r²SCAN predicts that Ta on the Nb site (next to 1 As and 5 P) in Nb₂AsP (Pc) (1 out of 16) (remark: doubtful: it includes the strain energy of another functional's geometry) has a substitution energy of 0.2 eV.
optPBE-vdW predicts that Ni on the Zn site in ZnPdLaGe₂ (I4̄m2) (1 out of 5) has a substitution energy of -0.2 eV.
GGA-PBEsol gives Ga on the Si site (site 7 of 7) in GeSi₁₃ (Cm) (1 out of 65) (remark: doubtful) a substitution energy of 0.4 eV.
r²SCAN+D3(BJ)-ATM gives Pd on the Si site in ThSi2-type YSi₂ (1 out of 20) a substitution energy of -2.7 eV.
MS-PBEl gives Zn on the Co site in AlCo₂Ta (Fm3̄m) (1 out of 16) (remark: doubtful: it includes the strain energy of another functional's geometry) a substitution energy of 1.6 eV.
r²SCAN gives Ba on the Sr site in AlZn₇Sr₂ (C222) (1 out of 6) a substitution energy of 0.3 eV.
DFT-LDA predicts that Se on the Sb site in CdSr₂AsSb (Cmc2₁) (1 out of 6) (remark: doubtful: it includes the strain energy of another functional's geometry) has a substitution energy of -0.7 eV.
r²SCAN gives W on the Sn site in Sn₂Ir (Fm3̄m) (1 out of 16) (remark: doubtful) a substitution energy of 0.5 eV.
r²SCAN gives Sn on the Al site (8-fold site) in Al₃AgCo (P3m1) (1 out of 18) a substitution energy of 0.6 eV.
optPBE-vdW predicts that Au on the Pt site in Al₂PtRu (P4/mmm) (1 out of 8) (remark: doubtful: it includes the strain energy of another functional's geometry) has a substitution energy of 1.7 eV.
GGA-PBEsol predicts that Tl on the Al site in AlNi₄U (F4̄3m) (1 out of 4) has a substitution energy of 1.3 eV.
HSE gives Pb on the Sn site in SnMnAg₂S₄ (I4̄2m) (1 out of 4) a substitution energy of 1.2 eV.
SevenNet-l3i5 (machine-learned potential) predicts that Mg on the Ag site (6-fold site) in Ag₅La (P6/mmm) (1 out of 30) has a substitution energy of -0.1 eV.
r²SCAN+rVV10 predicts that Li on the Mn site in L12 Ni₃Mn (Pm3̄m) (1 out of 8) has a substitution energy of 1.4 eV.
GGA-PBEsol predicts that vanadium on the W site in RuW₃ (Pm3̄n) (1 out of 24) has a substitution energy of -0.6 eV.
GGA-PBEsol predicts that As on the Si site in YSiO (R3̄m) (1 out of 14) has a substitution energy of 0.3 eV.
r²SCAN gives Bi on the Ti site in AlTi₃C (R3̄m) (1 out of 21) a substitution energy of 5.3 eV.
HSE06+D3(BJ) gives Bi on the Te site (site 2 of 2) in Mo₂SSe₂Te (Cm) (1 out of 4) a substitution energy of 1.6 eV.
DFT-LDA predicts that Au on the Pt site in NiPt₃Se₈ (R3̄m) (1 out of 12) (remark: doubtful: it includes the strain energy of another functional's geometry) has a substitution energy of 1.5 eV.
rev-vdW-DF2 gives Pb on the Si site in SiSTe (P1̄) (1 out of 12) a substitution energy of 1.0 eV.
r²SCAN gives Na on the Mg site in AlB2-type MgB₂ (1 out of 8) a substitution energy of 1.6 eV.
GGA-PBEsol gives In substituting for Al (next to 4 N) in Al5N4As (Cm) (1 in 15) a substitution energy of 2.9 eV.
DFT-LDA predicts that Ir on the Ru site in AlRu₂Si (P4/mmm) (1 out of 16) (remark: doubtful: it includes the strain energy of another functional's geometry) has a substitution energy of -0.5 eV.
r²SCAN gives Se substituting for P in Ga3AlP4 (I-42m) (1 in 16) a substitution energy of 0.9 eV.
r²SCAN+D3(BJ)+SOC gives Cd on the Zn site in Zn₃BeTe₄ (P4̄3m) (1 out of 12) (remark: doubtful: it includes the strain energy of another functional's geometry) a substitution energy of 0.2 eV.
PET-OMat-S (machine-learned potential) gives W on the Cu site in Heusler AlCu₂Ti (1 out of 16) a substitution energy of 1.2 eV.
DFT-LDA gives Ge on the C site (site 2 of 2) in Ti₄C₃O (Cmmm) (1 out of 12) (remark: doubtful: it includes the strain energy of another functional's geometry) a substitution energy of 3.7 eV.
optPBE-vdW gives Cd substituting for Ag in RhAgTe4 (P2/m) (1 in 4) (remark: doubtful: it includes the strain energy of another functional's geometry) a substitution energy of -0.3 eV.
rVV10 predicts that Al on the Sn site (site 1 of 3) in PtSn₃S₅Te₃ (Cm) (1 out of 6) has a substitution energy of -1.1 eV.
r²SCAN gives S substituting for Ge (next to 4 Si) in SiGe (Imm2) (1 in 16) (remark: doubtful) a substitution energy of 1.4 eV.
r²SCAN predicts that As on the N site (site 2 of 8) in In₂Zn₃Ge₃N₈ (Pm) (1 out of 16) has a substitution energy of 1.5 eV.
TPSS predicts that a substitutional Mg impurity (12-fold site) in A15 W (1 out of 32) (remark: doubtful: it includes the strain energy of another functional's geometry) has a substitution energy of 1.9 eV.